First-principles data

| Compound | Space group | Method | Formation energy [eV per atom] |
|---|---|---|---|
| AuCuSeS3 | P21/m | DFT-r2SCAN | -0.1 |
| MnTa3P6O24 | P1 | r²SCAN+U | -2.7 |
| TlAsO3 | P-31c | r²SCAN+rVV10 | -1.3 |
| TaPtCu | Imm2 | DFT-r2SCAN | -0.4 |